At the HSE06 level, MoRh6Pt2 in C2/m, #12 shows a calculated VBM–CBM gap of 0.00 eV.

At the r²SCAN+rVV10 level, C13H11Cl2N2Sb in P2_1/m, #11 shows an electric field gradient (EFG) V_zz at nitrogen nuclei of -5.39 ×10²¹ V/m², an asymmetry parameter of the electric field gradient at N of 0.06, a N quadrupolar coupling constant C_Q (absolute value) of 2.67 MHz, a highest nuclear quadrupole resonance frequency of nitrogen of 2.04 MHz, an electric field gradient (EFG) V_zz at antimony nuclei of -71.1 ×10²¹ V/m² and an asymmetry parameter of the electric field gradient at Sb of 0.04.